DFT results

Q: What does r2SCAN give for an O atom (bonded to 2 In and 1 Zn; to 2 In, 1 Ga and 1 Zn without the defect; 2.74 Å from the defect) at an O vacancy (charge +2; the missing O was bonded to 1 In, 1 Ga and 1 Zn; nearest metals Ga at 1.7 Å, Zn at 2.4 Å, In at 2.9 Å, Zn at 3.1 Å and In at 3.6 Å) in amorphous InGaZnO4 (cooled at 270 K/ps) (remark: such values missed their lab check; a learned potential made the glass; the structure isn't a minimum in HSE06)?
A: The ¹⁷O QCC (C_Q) is 5.28 MHz and the quadrupolar asymmetry parameter ηQ is 0.45.